DFT results

Substitutional Li on the Zn site (LiZn) in K4ZnAsP in R3m, rhombohedral (1/4 substitution) was studied in DFT-PBEsol (remark: doubtful), where its total magnetization of the cell equals 1 μ_B.

Neutral antisite Si on the N sublattice (SiN) (site 8 of 8) in GeSi5N8 in Pm, monoclinic (28 atoms/cell) was studied in DFT-PBEsol, where its total magnetization of the cell equals 0.999 μ_B and its maximum site-projected spin moment equals 0.230 μ_B.

Within DFT-r2SCAN, a neutral Ge vacancy (site 2 of 2) in Ge3N4 in P31c (28-atom cell) is found to have a total magnetization of the cell of 4 μ_B and a maximum site-projected spin moment of 0.692 μ_B.

Within DFT (LDA), substitutional Sb on the S site (SbS) (site 1 of 3) in TiSnS3Se in P3m1, trigonal (+1.6% biaxial strain in the (0001) plane, 1/12 doping) (remark: doubtful) is found to have a total magnetization of the cell of 0.000 μ_B and a maximum site-projected spin moment of 0.000 μ_B.

Within DFT (LDA), substitutional Ti on the Ga site (TiGa) in β-GaAlO3 (16.7% Ti-doped) is found to have a total magnetization of the cell of 0.958 μ_B and a maximum site-projected spin moment of 0.938 μ_B.

Substitutional B on the Si site (BSi) in Si2GeO6 in C2, monoclinic (1/8 substitution) was studied in DFT-r2SCAN, where its total magnetization of the cell equals 1 μ_B and its maximum site-projected spin moment equals 0.209 μ_B.

A neutral Ta-site vacancy (VTa) (site 1 of 3) in Ta3NbO10 in Amm2, orthorhombic (28 atoms/cell) was studied in DFT-PBE (remark: doubtful: the cell isn't fully relaxed), where its total magnetization of the cell equals 5 μ_B and its maximum site-projected spin moment equals 1.145 μ_B.

Within revPBE, substitutional S on the Br site (SBr) in FeOCl-type titanium nitride bromide (25% S-doped) (remark: doubtful: the moment doesn't fit the electron count, so bands are partly filled on this k-mesh) is found to have a total magnetization of the cell of 0.507 μ_B and a maximum site-projected spin moment of 0.190 μ_B.